Simulation summary

Calculations on ordered Mg0.125Cd0.375Zn0.5O (P3m1, No. 156) with HSE06@PBE yield a calculated widest band gap in the vicinity of the Fermi level of 1.998 eV and a calculated HOMO-LUMO energy gap ΔEHL of 1.998 eV.
Calculations on a neutral gallium antisite on the arsenic site (Ga(As)) in GaAlAsBi (R3m, No. 160) (28-atom supercell) with PBE+D3 yield a density of electronic states g(E) within roughly 0.4 eV on either side of the Fermi level of 0.209 states/eV per atom.
Calculations on the (11-20) surface plane of AuYGe (P63mc, No. 186) (d_slab = 6.7 Å) with SCAN (remark: doubtful: it includes the strain energy of another functional's geometry) yield a γ_surf of 1.5 J m⁻².
Calculations on ordered W0.5Mo0.5N (P3m1, No. 156) with PET-OMAD-S (machine-learned potential) yield a modulus of rigidity (Hill average) of 63.59 GPa, a Young's modulus E in the Hill approximation of 177.0 GPa, a C11 of 303.0 GPa, a C12 of 198.2 GPa, a C13 of 256.2 GPa and a C33 of 618.6 GPa.